Computed values

Calculations on a (11-20)-oriented surface of HgZn4S2Te3 [R3m] (8.3 Å film) with r²SCAN yield a mean nearest-neighbour distance of 2.439 Å, a slab thickness between the outermost nuclei of 7.658 Å and a minimum atomic pair distance r_min of 2.265 Å.
With optB88-vdW, we obtain for La3RhAg2In3 [P31m] a density of states within about 0.4 eV of the Fermi energy of 0.911 states/eV per atom.
With r²SCAN, we obtain for Ge substituting for N in Sn2CN2O [Pccn] (1 in 16) a cell parameter a of 5.535 Å, a cell length b of 13.62 Å, a lattice parameter c of 5.742 Å, a mean distance between the dopant and the closest atom of 1.893 Å and a relative variation of the volume per atom of 5.416 %.
Calculations on Ni8N [Fm-3m] with MACE-MPA-0 (machine-learned potential) yield an arithmetic mean of the Voigt and Reuss shear moduli of 84.39 GPa, a modulus of elasticity (Hill average) of 224.7 GPa, a c11 of 301.9 GPa, a c12 of 181.8 GPa, a c44 of 106.0 GPa and a VRH Poisson's ratio of 0.331.
Calculations on a neutral Cu vacancy in YCu2Sb2S2O4 [I4/mmm] (44-atom cell) with HSE06+D3(BJ) yield a density of states within about 0.4 eV of the Fermi energy of 0.205 states/eV per atom.
Calculations on a (11-20)-oriented surface of KNCO [R3m] (8.3 Å film) with HSE06 yield a surface formation energy of 0.2 J m⁻².
With HISS, we obtain for a substitutional Mo atom (Mo_Nb) (16-fold site) in Nb [P63/mmc] (1 in 36) a density of states within about 0.4 eV of the Fermi energy of 0.465 states/eV per atom.
With MACE-MPA-0 (machine-learned potential), we obtain for Cu9Co2Sb [P-3m1] (remark: not the ground state) a polycrystalline shear wave velocity of 2.191 km s⁻¹ and a Debye temperature from elastic constants of 313.5 K.
Calculations on YUBi2 [P4/mmm] with PET-OMat-S (machine-learned potential) yield an average volume per atom of 32 Å³/atom.
Calculations on a (110)-oriented surface of BaMg3 [Fm-3m] (22.0 Å film) with PET-MAD-S 1.6 (machine-learned potential) yield a surface formation energy of 0.5 J m⁻².
Calculations on Rh substituting for Fe in LiLa2FeO6 [R-3] (1 in 4) with HSE06 (remark: not the ground state) yield a substitution energy E_sub of 2.1 eV.
With BEEF-vdW, we obtain for the (001) surface of AlVO4 [C2/m] (6.0 Å film) an electron affinity χ of 4.9 eV.
With r²SCAN, we obtain for SrMnNiAs2 [I-4m2] (remark: doubtful: it includes the strain energy of another functional's geometry) a formation energy of -0.8 eV atom⁻¹.
Calculations on a (0001)-oriented surface of MgGa2 [P63/mmc] (3.4 Å film) with optB86b-vdW (remark: doubtful: it includes the strain energy of another functional's geometry) yield a surface formation energy of 1.5 J m⁻².
Calculations on MgAgAs-type TmAuSn with r²SCAN yield a density of states within about 0.4 eV of the Fermi energy of 1.706 states/eV per atom, a spin polarization near the Fermi level of -81.52 % and a largest on-site spin moment of 1.633 μB.
With r2SCAN+rVV10, we obtain for a (001)-oriented surface of Zr2CoGe [P21/m] (6.9 Å film) a work function Φ of 3.0 eV.